## ScTa$_2$Ru$_3$ (space group No. 123)
PBEsol results
bulk modulus: 223 GPa

## Ir$_4$Tl$_4$AlB (space group No. 12)
PBEsol results
bulk modulus: 140 GPa

## Sr4SeTe2S (space group Cmmm)
HISS+SOC results
bulk modulus: 41 GPa

## LuInC3N6 (space group R3c)
CAM-B3LYP results
bulk modulus: 86 GPa